When orthorhombic Ca7B2 (Pmc21) is calculated with DFT-r2SCAN, the E_form is -0.1 eV/atom.
When triclinic W4Ta2Hf (P1) is calculated with DFT-r2SCAN, the magnetic moment is 0.0 μB per atom.
We ran DFT-r2SCAN on In2Sn3Si2 (P1) and found that its E_form is 0.1 eV/atom.
When Ru2Pd3Sb5 (Pnma) is calculated with r2SCAN+rVV10, the atomic volume is 19 Å3/atom.